DFT results

Bi2S2Te [C2/m], -1.5% uniaxial strain along [100] by r2SCAN+D3(BJ) (remark: without LO-TO splitting) → highest optical phonon frequency at Γ 247 cm⁻¹
Ga3AlP2As2 [Fmm2], +5.4% shear strain between [010] and [001] by DFT (PBEsol) (remark: doubtful) → static dielectric constant ε_0 13.3